DFT results

ZrMo2O8 (P-3m1) / HSE06+D3 / theoretical widest gap near the Fermi level 4.738 eV / theoretical gap between filled and empty levels 4.738 eV
Y2Cu2O5(0 1 0) surface (#12), 3.9 Å thick film / MS-B86bl (remark: doubtful: it includes the strain energy of another functional's geometry) / surface energy 0.98 J/m²
tolovkite (IrSbS) (#198), (0 0 1) face, 15.1 Å thick film / PBEsol / ionization potential 4.99 eV
Sr3Mg2Au4Ga2 (#164), neutral vacant strontium site (Va_Sr) (next to 6 Au, 3 Ga and 3 Mg), 44 atoms per supercell / HSE06 / density of states within about 0.4 eV of the Fermi level 0.427 states/eV per atom